| Formula | Symmetry | Theory | Result |
|---|---|---|---|
| La₂InSb (lanthanum indium antimonide) | Cmcm | r2SCAN+rVV10 | avg. Bader vol. (La) 26.2 Å3; avg. Bader vol. (In) 38.2 Å3; avg. Bader vol. (Sb) 46.2 Å3 |
| Ag₂Sc₆CO | Fm3̄m | r²SCAN | avg. Bader vol. (Sc) 12.2 Å3; avg. Bader vol. (Ag) 37.0 Å3; avg. Bader vol. (C) 16.9 Å3; avg. Bader vol. (O) 12.8 Å3 |
| Ag-Au-Al compound Ag₄AuAl | Cmmm | r²SCAN | avg. Bader vol. (Ag) 17.1 Å3; avg. Bader vol. (Au) 22.3 Å3; avg. Bader vol. (Al) 10.4 Å3 |
| La-Co-In compound LaCoIn | C2/m | r²SCAN | avg. Bader vol. (La) 23.8 Å3; avg. Bader vol. (Co) 17.5 Å3; avg. Bader vol. (In) 26.5 Å3 |
| CaRh₆As₄ (calcium rhodium arsenide) | P6̄m2 | r²SCAN | avg. Bader vol. (Ca) 12.4 Å3; avg. Bader vol. (Rh) 16.1 Å3; avg. Bader vol. (As) 15.5 Å3 |
| TlErMgBr₆ (thallium erbium magnesium bromide) | P3̄1c | r2SCAN+rVV10 | avg. Bader vol. (Tl) 32.8 Å3; avg. Bader vol. (Er) 15.1 Å3; avg. Bader vol. (Mg) 6.0 Å3; avg. Bader vol. (Br) 40.1 Å3 |
| Rb₃NaU₂Se₆ (rubidium sodium uranium selenide) | C2/m | r2SCAN+rVV10 | avg. Bader vol. (Rb) 28.6 Å3; avg. Bader vol. (Na) 9.9 Å3; avg. Bader vol. (U) 21.2 Å3; avg. Bader vol. (Se) 39.1 Å3 |
| Ti-Cr-Co compound TiCrCo | Amm2 | r²SCAN | avg. Bader vol. (Ti) 10.4 Å3; avg. Bader vol. (Cr) 13.5 Å3; avg. Bader vol. (Co) 14.7 Å3 |
| Y₂Al₃Si₂ (yttrium aluminum silicide) | C2/m | r²SCAN | avg. Bader vol. (Y) 15.7 Å3; avg. Bader vol. (Al) 16.7 Å3; avg. Bader vol. (Si) 25.9 Å3 |
| potassium trichlorostannate | R3c | r2SCAN+rVV10 | avg. Bader vol. (K) 22.7 Å3; avg. Bader vol. (Sn) 26.2 Å3; avg. Bader vol. (Cl) 34.2 Å3 |
| Ti-Ta-Fe-Co compound Ti₅Ta₂FeCo₂ | P4/mbm | r²SCAN | avg. Bader vol. (Ti) 10.7 Å3; avg. Bader vol. (Ta) 21.4 Å3; avg. Bader vol. (Fe) 19.2 Å3; avg. Bader vol. (Co) 17.5 Å3 |
| BeSnN2 | I-42d | r²SCAN | avg. Bader vol. (Be) 1.6 Å3; avg. Bader vol. (Sn) 13.2 Å3; avg. Bader vol. (N) 14.6 Å3 |
| Cs2K2IrO6 | C2/m | r²SCAN | avg. Bader vol. (Cs) 33.7 Å3; avg. Bader vol. (K) 19.2 Å3; avg. Bader vol. (Ir) 9.9 Å3; avg. Bader vol. (O) 16.1 Å3 |
| Y₂GaSi (yttrium gallium silicide) | P2₁/m | r²SCAN | avg. Bader vol. (Y) 17.4 Å3; avg. Bader vol. (Ga) 27.3 Å3; avg. Bader vol. (Si) 29.1 Å3 |
| Rb₇Au₄Br (rubidium gold bromide) | Cm | r²SCAN | avg. Bader vol. (Rb) 35.0 Å3; avg. Bader vol. (Au) 59.5 Å3; avg. Bader vol. (Br) 51.5 Å3 |
| Ba₂UO₄ (barium uranium oxide) | Pbam | r2SCAN+U | avg. Bader vol. (Ba) 24.2 Å3; avg. Bader vol. (U) 18.0 Å3; avg. Bader vol. (O) 16.0 Å3 |
| Nb-W-Ir compound Nb₄WIr₅ | P4/mmm | r²SCAN | avg. Bader vol. (Nb) 12.7 Å3; avg. Bader vol. (W) 13.1 Å3; avg. Bader vol. (Ir) 18.5 Å3 |
| Ni5PtZn2 | Cmmm | r²SCAN | avg. Bader vol. (Ni) 11.2 Å3; avg. Bader vol. (Pt) 17.3 Å3; avg. Bader vol. (Zn) 10.3 Å3 |
| Ba2AlF7 | C2/c | r²SCAN | avg. Bader vol. (Ba) 23.8 Å3; avg. Bader vol. (Al) 3.2 Å3; avg. Bader vol. (F) 15.5 Å3 |
| Li₃Ca₂USe₆ (lithium calcium uranium selenide) | C2/m | r²SCAN | avg. Bader vol. (Li) 4.2 Å3; avg. Bader vol. (Ca) 13.6 Å3; avg. Bader vol. (U) 19.4 Å3; avg. Bader vol. (Se) 37.4 Å3 |
| Fr₄Br₃Cl | Pm3̄m | r2SCAN+rVV10 | avg. Bader vol. (Fr) 46.1 Å3; avg. Bader vol. (Br) 47.4 Å3; avg. Bader vol. (Cl) 42.9 Å3 |
| NbNi2Zn2 | Cmmm | r²SCAN | avg. Bader vol. (Nb) 13.8 Å3; avg. Bader vol. (Ni) 13.1 Å3; avg. Bader vol. (Zn) 14.0 Å3 |
| Ca₂SrSiO | P4/mmm | r²SCAN | avg. Bader vol. (Sr) 18.7 Å3; avg. Bader vol. (Ca) 14.7 Å3; avg. Bader vol. (Si) 48.2 Å3; avg. Bader vol. (O) 15.4 Å3 |
| CrPd₂Si₃ (chromium palladium silicide) | Pmc2₁ | r²SCAN | avg. Bader vol. (Cr) 10.5 Å3; avg. Bader vol. (Pd) 16.6 Å3; avg. Bader vol. (Si) 12.8 Å3 |
| Ag2In3Ga9 | Immm | r²SCAN | avg. Bader vol. (Ag) 19.7 Å3; avg. Bader vol. (In) 23.1 Å3; avg. Bader vol. (Ga) 18.7 Å3 |
| Pt₅Bi₈I₃ (platinum bismuth iodide) | C2/m | r2SCAN+rVV10 | avg. Bader vol. (Pt) 21.2 Å3; avg. Bader vol. (Bi) 27.1 Å3; avg. Bader vol. (I) 44.5 Å3 |
| NbCuGe | I4/mmm | r²SCAN | avg. Bader vol. (Nb) 15.2 Å3; avg. Bader vol. (Cu) 12.0 Å3; avg. Bader vol. (Ge) 17.0 Å3 |
| Mg-Zr-Co-Rh compound MgZrCoRh | P4mm | r²SCAN | avg. Bader vol. (Mg) 5.6 Å3; avg. Bader vol. (Zr) 13.3 Å3; avg. Bader vol. (Co) 20.5 Å3; avg. Bader vol. (Rh) 23.9 Å3 |
| Fe3Pt12Al | P4/mmm | r²SCAN | avg. Bader vol. (Fe) 9.5 Å3; avg. Bader vol. (Pt) 16.8 Å3; avg. Bader vol. (Al) 5.1 Å3 |
| MgSr₄Si₂N₆ | Fddd | r²SCAN | avg. Bader vol. (Sr) 17.7 Å3; avg. Bader vol. (Mg) 6.3 Å3; avg. Bader vol. (Si) 3.4 Å3; avg. Bader vol. (N) 19.4 Å3 |
| Ti-Nb-Mn compound Ti₄NbMn₅ | P4/mmm | r²SCAN | avg. Bader vol. (Ti) 10.6 Å3; avg. Bader vol. (Nb) 14.3 Å3; avg. Bader vol. (Mn) 16.6 Å3 |
| Sc-Ti-Al compound ScTiAl₂ | P4/mmm | r²SCAN | avg. Bader vol. (Sc) 12.6 Å3; avg. Bader vol. (Ti) 13.2 Å3; avg. Bader vol. (Al) 22.3 Å3 |